Computed values

| Crystal | Symmetry | Case | Theory | Remark | Result | observed |
|---|---|---|---|---|---|---|
| Pb<sub>4</sub>SnTe<sub>5</sub> | R-3m | -1% biaxial strain in the (0001) plane | DFT-r2SCAN | without LO-TO splitting | top optical phonon 129 cm-1 | - |
| CrB-type YSi | Cmcm | - | DFT (LDA) | - | volume 20.6 Å³/atom | - |
| In<sub>2</sub>Se | P-3m1 | - | r2SCAN-L | - | computed band gap 0.00 eV | - |
| HfMoGe | Pnma | +1% biaxial strain in the (010) plane | DFT-PBEsol | - | volume 16.9 Å³/atom | - |
| Mg2SnSiN4 | I-42m | at 20 GPa | PET-OMAD-S (machine-learned potential) | - | mean lattice thermal conductivity at 300 K 53.07 W/(m K); lattice thermal conductivity across the c axis at 300 K 57.68 W/(m K); lattice thermal conductivity along the c axis at 300 K 43.85 W/(m K); mean lattice thermal conductivity at 300 K with a single isotope of each element 59.54 W/(m K) | - |
| BiCrO<sub>3</sub> | R-3c | - | PBE0 | not the ground state | net moment 0.60 μB/atom | BiCrO3 (C2/c): saturation moment per atom 0.01 μB (in a saturating field, approximate weak net moment of antiferromagnet, below 120 K) |
| Ca<sub>4</sub>N<sub>2</sub>HI | R-3m | - | DFT-HSE06 | - | elastic Debye temperature 406.4 K | - |
| ordered Mg<sub>0.25</sub>Zn<sub>0.75</sub>Se<sub>0.5</sub>Te<sub>0.5</sub> | P3m1 | -2.4% biaxial strain in the (0001) plane | DFT-HSE06 | - | lattice constant a 4.124 Å; lattice constant c 14.21 Å; density 5.025 g/cm³; mean distance to the nearest neighbour 2.537 Å; shortest distance from Te to its first shell of neighbours 2.601 Å; longest distance from Te to its first shell of neighbours 2.787 Å | - |